Calculated properties

Within r²SCAN, Sm3IrIn5 (P-62m, #189) (remark: 4f moments left out) is found to have a net magnetic moment of 0.00 μB per atom.
Within HSE, CaSnGeO5 (C2/c) is found to have a volume of 12.9 Å³ per atom.
Within r²SCAN, HgTiTe2 (P6_3/mmc, #194) is found to have a net magnetic moment of 0.00 μB per atom.
Experiment gives Mg2SiO4 (forsterite, Pnma) an optical gap of 7.5 eV (single crystal, onset of absorption, possibly excitonic, band gap may be higher, optical transmission). Within HSE, wadsleyite (Mg2SiO4) (Imma) is found to have a calculated least direct gap of 6.66 eV.
Within RPBE, ZrRh3Au2 (P-3m1) (compare: mixture) is found to have a volume in RPBE of 16.69 Å³ per atom and a formation energy in RPBE of -0.426 eV per atom.
RbScW2O8 (P2/c, #13) was studied in G0W0 from r2SCAN, where its calculated band gap by G0W0 equals 5.34 eV.
MgCoIr (Cmcm) was studied in r²SCAN, where its volume equals 14.5 Å³ per atom.
GaHf2TaO8 (Imm2) was studied in r²SCAN, where its bulk modulus equals 221 GPa.
A neutral O vacancy in CoCr2O6 (P42/mnm) was studied in r²SCAN, where its change of the net moment by a vacancy equals 0.00 μB.
CaY3ZnGaSe8 (Pmn2_1, #31) was studied in r2SCAN+rVV10, where its volume equals 27.5 Å³ per atom.
Within r²SCAN, La2GaSe (Cmcm, #63) is found to have a formation energy of -1.47 eV per atom.
Within r²SCAN, AlReO4 (P2_1/c, #14) is found to have a net magnetic moment of 0.00 μB per atom.